Task: estimate the r2SCAN+rVV10 result for BaGaBi2 (space group P4/mmm).
Answer: spectral width of the indefinite-permittivity range 0.00 eV and mean interband ε″ (800–2500 nm) 40

Task: estimate the r²SCAN result for tetragonal Ba₂PdAu (space group P4/mmm, tetragonal).
Answer: product of resistivity and electron mean free path along the least favourable axis 24.3 ×10⁻¹⁶ Ω m²